DFT results

According to LDA, a sheet of Mo3S4Se2 (+1% biaxial strain in its plane) has a ⟨d_NN⟩ of 2.409 angstrom, a height difference Δz between the highest and lowest atoms of 3.247 angstrom, a minimum first-shell distance around Se of 2.502 angstrom and a largest Se–ligand distance in the first coordination shell of 2.507 angstrom.